WC predicts that CHfN3Zr3 in P3m1 has an electronic density of states near the Fermi level (within about 0.2 eV) of 0.272 states/eV per atom.
PBEsol+SOC gives VAg2 in P6/mmm (remark: not the ground state; doubtful) an electronic density of states near the Fermi level (within about 0.2 eV) of 0.675 states/eV per atom.
r²SCAN predicts that MoPt3 in P4/mmm has an electronic density of states near the Fermi level (within about 0.2 eV) of 0.685 states/eV per atom, a ⟨v_F⟩ of 6.048 10⁵ m/s, an isotropic shear modulus μ (Hill approximation) of 109.4 GPa, an E_VRH of 290.0 GPa, a C11 of 498.0 GPa and a C12 of 130.5 GPa.
r²SCAN gives Cd4GeS5 in I4/mmm (on the lattice of Cd4SnS5) an electronic density of states near the Fermi level (within about 0.2 eV) of 0.035 states/eV per atom.
DFT-LDA gives HfMnAu4 in C2/m an electronic density of states near the Fermi level (within about 0.2 eV) of 0.407 states/eV per atom, a spin polarization P close to the Fermi level of 26.26 % and a maximum atom-resolved spin moment of 3.842 μB.
HSE predicts that CrTa5 in P4/mmm has an electronic density of states near the Fermi level (within about 0.2 eV) of 0.961 states/eV per atom.
DFT-LDA predicts that PtS3TeTi in P3m1 has an electronic density of states near the Fermi level (within about 0.2 eV) of 0.265 states/eV per atom.
WC predicts that L12 GaPt3 in Pm-3m has an electronic density of states near the Fermi level (within about 0.2 eV) of 0.662 states/eV per atom and a ⟨v_F⟩ of 3.503 10⁵ m/s.
DFT-LDA gives AgZn2Zr3 in P4/mmm (remark: doubtful: it relaxed to a cell whose proportions differ from the given one's by over 8%) an electronic density of states near the Fermi level (within about 0.2 eV) of 0.919 states/eV per atom.
DFT-LDA predicts that GaSnYZn in Pmmm has an electronic density of states near the Fermi level (within about 0.2 eV) of 0.448 states/eV per atom.
HSE12s predicts that B2Co2Sc in Fddd has an electronic density of states near the Fermi level (within about 0.2 eV) of 0.321 states/eV per atom.
HSE predicts that Al4RhW3 in Cmmm has an electronic density of states near the Fermi level (within about 0.2 eV) of 0.385 states/eV per atom.
WC gives Mo4V in R-3m an electronic density of states near the Fermi level (within about 0.2 eV) of 0.549 states/eV per atom.
GGA-PBEsol gives Fe3Si2W in P4/mmm an electronic density of states near the Fermi level (within about 0.2 eV) of 0.534 states/eV per atom.
GGA-PBEsol gives CrNZr2 in R-3m an electronic density of states near the Fermi level (within about 0.2 eV) of 0.798 states/eV per atom, a ⟨v_F⟩ of 2.904 10⁵ m/s, a spin polarization P close to the Fermi level of -35.12 %, an isotropic shear modulus μ (Hill approximation) of 61.90 GPa, an E_VRH of 161.0 GPa and a C11 of 307.9 GPa.
WC gives In3Sr in R-3m an electronic density of states near the Fermi level (within about 0.2 eV) of 0.382 states/eV per atom and a ⟨v_F⟩ of 7.343 10⁵ m/s.
HSE gives Ag2AuZn in P4/mmm an electronic density of states near the Fermi level (within about 0.2 eV) of 0.236 states/eV per atom, a ⟨v_F⟩ of 13.46 10⁵ m/s, an isotropic shear modulus μ (Hill approximation) of 31.38 GPa, an E_VRH of 85.63 GPa, a C11 of 128.7 GPa and a C12 of 102.9 GPa.
r²SCAN predicts that CoGaNi2 in F-43m has an electronic density of states near the Fermi level (within about 0.2 eV) of 0.830 states/eV per atom, a ⟨v_F⟩ of 3.589 10⁵ m/s, a spin polarization P close to the Fermi level of -56.65 % and a maximum atom-resolved spin moment of 1.755 μB.
GGA-PBEsol predicts that Au4ZnGe2 in P4/mmm has an electronic density of states near the Fermi level (within about 0.2 eV) of 0.241 states/eV per atom.
AM05 predicts that Pt2Sc3 in P-3m1 has an electronic density of states near the Fermi level (within about 0.2 eV) of 0.534 states/eV per atom.
BEEF-vdW gives AgIn5 in P-62m an electronic density of states near the Fermi level (within about 0.2 eV) of 0.453 states/eV per atom.
DFT-LDA predicts that ScNb3 in P63/mmc has an electronic density of states near the Fermi level (within about 0.2 eV) of 1.313 states/eV per atom.
WC gives GeNbTi in Pmm2 an electronic density of states near the Fermi level (within about 0.2 eV) of 0.572 states/eV per atom.
HSE predicts that NbPt3 in P4/mmm has an electronic density of states near the Fermi level (within about 0.2 eV) of 0.534 states/eV per atom and a ⟨v_F⟩ of 7.888 10⁵ m/s.